AlN(0001), with NH2 on three in four of the top Al atoms and NH3 on the rest, recoil ejection of NH2 from the surface, kick along the outward normal to the group NH2 as a whole, which has 1 N-Al bond to the surface and whose N lies 0.57 Å below the highest atom, 1.00 nm² cell at 0 K, one trajectory after a recoil of 5.31 eV by r2SCAN molecular dynamics => normal component of the NH₂ kinetic energy after 6.83 fs 4.31 eV, normal component of the NH₂ kinetic energy after 14.23 fs 3.17 eV, normal component of the NH₂ kinetic energy after 22.91 fs 2.29 eV, normal component of the NH₂ kinetic energy after 33.41 fs 1.61 eV, normal component of the NH₂ kinetic energy after 45.41 fs 1.19 eV, normal component of the NH₂ kinetic energy after 60.41 fs 0.92 eV